Computed values

GaSb<sub>0.9375</sub>As<sub>0.0625</sub>–AlAs heterointerface (substrate: In<sub>0.49</sub>Ga<sub>0.51</sub>As(001)) by HSE06+SOC → electron barrier from the first layer into the second -0.282 eV, hole barrier from the first layer into the second 1.29 eV, theoretical first layer's gap 0.667 eV, theoretical second layer's gap 1.67 eV
Ga<sub>0.9375</sub>In<sub>0.0625</sub>As–AlP heterointerface (substrate: In<sub>0.03</sub>Al<sub>0.97</sub>P(110)) by HSE06+SOC → electron barrier from the first layer into the second -0.301 eV, hole barrier from the first layer into the second 1.37 eV, theoretical first layer's gap 1.17 eV, theoretical second layer's gap 2.24 eV
Sn<sub>0.0625</sub>Ge<sub>0.9375</sub>–Si heterointerface (substrate: Si<sub>0.78125</sub>Ge<sub>0.21875</sub>(001)) by HSE06+SOC → electron barrier from the first layer into the second -0.491 eV, hole barrier from the first layer into the second 1.08 eV, theoretical first layer's gap 0.387 eV, theoretical second layer's gap 0.979 eV
GaSb<sub>0.5</sub>As<sub>0.5</sub>–Al<sub>0.9375</sub>In<sub>0.0625</sub>As heterointerface (substrate: In<sub>0.0625</sub>Ga<sub>0.9375</sub>As(001)) by HSE06+SOC → electron barrier from the first layer into the second -0.0553 eV, hole barrier from the first layer into the second 1.16 eV, theoretical first layer's gap 0.861 eV, theoretical second layer's gap 1.96 eV
Na<sub>0.5</sub>K<sub>0.5</sub>SbO<sub>3</sub>–PbTiO<sub>3</sub> heterointerface (substrate: GdScO<sub>3</sub>(001)) by a dielectric-dependent hybrid+SOC (remark: this method failed a lab check: barrier for electrons) → electron barrier from the first layer into the second 1.89 eV
Zn<sub>0.4375</sub>Hg<sub>0.5625</sub>Te–MgTe<sub>0.75</sub>Se<sub>0.25</sub> heterointerface (substrate: CdTe(001)) by HSE06+SOC → electron barrier from the first layer into the second 1.28 eV, hole barrier from the first layer into the second 1.01 eV, theoretical first layer's gap 0.402 eV, theoretical second layer's gap 2.69 eV
In<sub>0.3125</sub>Ga<sub>0.6875</sub>As<sub>0.1875</sub>Sb<sub>0.8125</sub>–Al<sub>0.4375</sub>In<sub>0.5625</sub>As heterointerface (substrate: GaSb(001)) by HSE06+SOC → electron barrier from the first layer into the second -0.0656 eV, hole barrier from the first layer into the second 0.661 eV, theoretical first layer's gap 0.292 eV, theoretical second layer's gap 0.887 eV
Ga<sub>0.75</sub>Al<sub>0.25</sub>As–Ga<sub>0.9375</sub>Al<sub>0.0625</sub>As heterointerface (substrate: GaAs(001)) by HSE06+SOC → electron barrier from the first layer into the second -0.141 eV, hole barrier from the first layer into the second -0.109 eV, theoretical first layer's gap 1.62 eV, theoretical second layer's gap 1.37 eV
Ga<sub>0.5625</sub>In<sub>0.4375</sub>As–AlSb<sub>0.3125</sub>P<sub>0.6875</sub> heterointerface (substrate: GaAs(001)) by HSE06+SOC → electron barrier from the first layer into the second 0.321 eV, hole barrier from the first layer into the second 0.319 eV, theoretical first layer's gap 0.784 eV, theoretical second layer's gap 1.42 eV
Si–Sn<sub>0.0625</sub>Ge<sub>0.9375</sub> heterointerface (substrate: Si<sub>0.8375</sub>Ge<sub>0.1625</sub>(001)) by HSE06+SOC → electron barrier from the first layer into the second 0.452 eV, hole barrier from the first layer into the second -1.12 eV, theoretical first layer's gap 1.02 eV, theoretical second layer's gap 0.359 eV
Al0.125In0.875As–In0.3125Al0.3125Ga0.375Sb heterointerface (substrate: Al0.125In0.875As(001)) by HSE06+SOC → electron barrier from the first layer into the second 1.00 eV, hole barrier from the first layer into the second -0.736 eV, theoretical first layer's gap 0.567 eV, theoretical second layer's gap 0.835 eV
Zn0.0625Cd0.9375Se/MgSe on InP(001) by HSE06+SOC → electron barrier from the first layer into the second 1.26 eV, hole barrier from the first layer into the second 0.913 eV, theoretical first layer's gap 1.36 eV, theoretical second layer's gap 3.52 eV
Hg0.6875Cd0.3125Te/Hg0.375Cd0.625S0.25Te0.75 on CdTe(110) by HSE06+SOC → electron barrier from the first layer into the second 0.0610 eV, hole barrier from the first layer into the second 0.211 eV, theoretical first layer's gap 0.107 eV, theoretical second layer's gap 0.378 eV
CaSnO<sub>3</sub>–AgNbO<sub>3</sub> heterointerface (substrate: BaHf<sub>0.25</sub>Ti<sub>0.75</sub>O<sub>3</sub>(001)) by a dielectric-dependent hybrid+SOC (remark: this method failed a lab check: barrier for electrons) → electron barrier from the first layer into the second -0.894 eV
Ga<sub>0.875</sub>Al<sub>0.125</sub>As–Ga<sub>0.9375</sub>Al<sub>0.0625</sub>As heterointerface (substrate: GaAs(001)) by HSE06+SOC → electron barrier from the first layer into the second -0.0297 eV, hole barrier from the first layer into the second -0.0359 eV, theoretical first layer's gap 1.44 eV, theoretical second layer's gap 1.37 eV
ZnTe<sub>0.5625</sub>S<sub>0.4375</sub>–ZnSe heterointerface (substrate: GaAs(001)) by HSE06+SOC → electron barrier from the first layer into the second -0.325 eV, hole barrier from the first layer into the second 0.661 eV, theoretical first layer's gap 1.98 eV, theoretical second layer's gap 2.32 eV